r²SCAN run on an O vacancy near the interface of SiO2 on Si(110), 0.1 Å into the Si from interface 1, total charge 0, reaction: Si-Si + H2 → Si-H + H-Si (remark: one path at one site in one model; not checked against measurements) finished: energy of the initial state relative to the neutral site alone and H2 in the gas = 0.04 eV, energy of the transition state relative to the neutral site alone and H2 in the gas = 2.23 eV, energy of the final state relative to the neutral site alone and H2 in the gas = -0.17 eV